RaS4Se3 [P3, no. 143] / r2SCAN+rVV10 / formation energy: -0.6 eV per atom
CsNdS2 (cesium neodymium sulfide) [R-3m, no. 166], (0001) slab / r2SCAN+rVV10 / specific surface energy: 0.5 J/m²
thiogallate-type cadmium thioaluminate(110) slab / r2SCAN+rVV10 / specific surface energy: 0.8 J/m²
Sr5Cr2N6 (strontium chromium nitride) [C2/c, no. 15] / r2SCAN meta-GGA / formation energy: -1.0 eV per atom
Bi3O12Sb5 [I-43m, no. 217] / r2SCAN+rVV10 (remark: with spin-orbit coupling) / formation energy with respect to competing phases: 61 meV/atom
Mg2AuInS4 (magnesium gold indium sulfide) [Pmn2_1, no. 31] / r2SCAN meta-GGA / atomic volume: 23 Å3/atom
Zn13AlO14 [P3] / r2SCAN meta-GGA / formation energy: -1.7 eV per atom
Li3MgMnAl3O8 [R-3m] / r2SCAN+U / net spin moment: 0.0 μB/atom
intermetallic PdSn2(221) slab [Cmce, no. 64] / r2SCAN meta-GGA / specific surface energy: 0.7 J/m²
Cs18Ti4O17 (cesium titanium oxide) [P2_1/c, no. 14] / r2SCAN meta-GGA / D_calc: 4.69 g/cc / formation energy with respect to competing phases: 11 meV/atom / crystal binding energy relative to isolated atoms: 4.15 eV per atom
N16O9WZr15(0001) slab [R3, no. 146] / GGA-PBEsol / specific surface energy: 1.3 J/m²
intermetallic MgHfIr2(331) slab [Fm-3m, no. 225] / r2SCAN meta-GGA / vacuum work function: 4.2 eV
Cs2PdO2 (cesium palladium oxide) [I4/mmm, no. 139] / r2SCAN+rVV10 / net spin moment: 0.0 μB/atom
La9B3C6I5 [Pmmn] / r2SCAN meta-GGA / bulk modulus: 51 GPa
B3C15Cs2 [P6_3/mmc, no. 194] / r2SCAN meta-GGA / calculated band-gap energy: 0.0 eV
ZnBeTe2 [I-42d] / G0W0 with spin-orbit coupling / calculated band-gap energy: 2.9 eV
intermetallic Ca48HfAl17 [P-1, no. 2] / r2SCAN meta-GGA / atomic volume: 32 Å3/atom
ZnIn2SnP4 (zinc indium tin phosphide) [I-42m, no. 121] / HSE06 hybrid DFT / calculated smallest direct gap: 1.52 eV
Rb3MoO5 [I4/mcm] / r2SCAN+U (remark: the magnetic order is undecided) / net spin moment: 0.1 μB/atom
SrPtO3 (strontium platinum oxide) [Pnma, no. 62] / r2SCAN meta-GGA / D_calc: 8.64 g/cc / formation energy with respect to competing phases: -18 meV/atom / crystal binding energy relative to isolated atoms: 4.93 eV per atom
Nd4Ti26N39 (neodymium titanium nitride) [C2/m, no. 12] / r2SCAN meta-GGA / D_calc: 4.68 g/cc / formation energy with respect to competing phases: 63 meV/atom / electronic density of states at the Fermi level N(EF): 0.15 per eV per atom
K2Mg2AsP [Pmna] / HSE06 hybrid DFT / formation energy: -0.8 eV per atom
KGdHfO4 (potassium gadolinium hafnium oxide) [P-42_1m, no. 113] / r2SCAN meta-GGA (remark: the magnetic order is undecided) / net spin moment: 0.0 μB/atom
MgCd2MnTe4 [I-4] / r2SCAN meta-GGA / shear modulus of elasticity: 14 GPa / Young modulus: 36 GPa